With HSE06 on r2SCAN geometries, we obtain for an O atom (bonded to 4 In; 3.80 Å from the defect) at an O vacancy (charge +2; the missing O was bonded to 2 In and 2 Ga; nearest metals Ga at 2.3 Å, Ga at 2.3 Å, In at 2.4 Å, In at 2.4 Å and In at 3.6 Å) in amorphous oxide of In and Ga in the atomic ratio 2:1 (remark: such values missed their lab check; a learned potential made the glass; the sign means little, as η is near 1) a ¹⁷O quadrupole coupling constant (C_Q) of 1.95 MHz.

With r2SCAN, we obtain for an O atom (bonded to 3 Ga; to 1 In and 3 Ga without the defect; 2.95 Å from the defect) at an O vacancy with one H 4.1 Å away (charge +1; as H on metal; the missing O was bonded to 3 Ga; the metals nearest to the vacant site are Ga at 2.2 Å, Ga at 2.6 Å, Ga at 2.9 Å, Ga at 3.1 Å and Ga at 3.1 Å) in amorphous In-Ga oxide (In:Ga = 1:5) (remark: such values missed their lab check; a learned potential made the glass) a ¹⁷O quadrupole coupling constant (C_Q) of 4.31 MHz and a ηQ of 0.52.

With HSE06 on r2SCAN geometries, we obtain for an O atom (bonded to 2 Ga and 1 Zn; 3.25 Å from the defect) at an O vacancy (charge +2; the missing O was bonded to 3 Ga; nearest metals Ga at 2.2 Å, Ga at 2.3 Å, Ga at 2.4 Å, Ga at 2.9 Å and Ga at 3.3 Å) in amorphous oxide of Ga and Zn in the atomic ratio 5:1 (remark: such values missed their lab check; a learned potential made the glass) a ¹⁷O quadrupole coupling constant (C_Q) of 5.51 MHz.

With HSE06 on r2SCAN geometries, we obtain for an O atom (bonded to 2 In and 1 Ga; 3.97 Å from the defect) at an O vacancy (charge +2; the missing O was bonded to 1 In and 2 Ga; nearest metals Ga at 2.1 Å, In at 2.1 Å, Ga at 2.2 Å, Ga at 2.6 Å and Ga at 3.4 Å) in amorphous oxide of In and Ga in the atomic ratio 1:2 (remark: such values missed their lab check; a learned potential made the glass) a ¹⁷O quadrupole coupling constant (C_Q) of 5.61 MHz.